DFT results

Pnma Cs2S(001) on P-3m1 CaMg2N2(10-11) | r²SCAN+rVV10 with HSE06 band edges | valence offset (film less substrate): -0.88 eV | conduction offset (film less substrate): -0.97 eV
P-4m2 AlInP2(112) [zincblende (110)] deposited on P-4m2 InGaAs2(112) [zincblende (110)] | r²SCAN+rVV10 (remark: not checked against measurements) | valence offset (film less substrate): -0.74 eV | conduction offset (film less substrate): 0.83 eV
H_i at the TiC(111)/4H-SiC(0001) interface, 0.76×10¹⁴ per cm² | DFT (r2SCAN) (remark: a nearly equal site gives another shift; the reference site may not be converged; an idealized interface; this method failed its lab check on Si and Ge) | segregation energy (from the interior of 4H-SiC): -2.25 eV | segregation energy (from the interior of TiC): -0.64 eV
CoTa/a-SiO2 interface | DFT (r2SCAN) (remark: a learned potential made the glass) | effective work function: 4.098 eV | work function of the parted electrode: 4.014 eV